DFT results

Task: estimate the Boltzmann equation in r2SCAN result for NaTa₃O₈ (sodium tantalum oxide) (Ibam).
Answer: fractional contribution of intermode tunnelling to κph at T = 300 K from the phonon Boltzmann equation in r2SCAN 23.49 %, lattice thermal conductivity anisotropy κ_max/κ_min at 300 K (r2SCAN) 1.66, lowest directional κL at 300 K (r2SCAN) 2.44 W/m·K, average frequency-normalised phonon broadening at 300 K at the r2SCAN level 3.6 % and BTE-calculated mean phonon thermal conductivity κph at 300 K using the r²SCAN functional 3.16 W/m·K

Q: What does isotropic Eliashberg theory in r2SCAN give for Zr₂Nb₂C₃ (zirconium niobium carbide) (C2/m)?
A: The isotropic Migdal–Eliashberg critical temperature is 0.0 K.

Q: What does GGA-PBEsol give for HfNb2C3 (P-3m1)?
A: The Allen–Dynes logarithmic average frequency is 31.9 meV, the defect-free London length λL is 45 nm, the coherence length ξ of the defect-free superconductor is 134 nm, the Fermi-surface variation of the superconducting energy gap Δ is 16 % and the λ⟨ω²⟩ is 1166 meV².

Task: estimate the r2SCAN+D4 result for YB (R-3m).
Answer: K0 84 GPa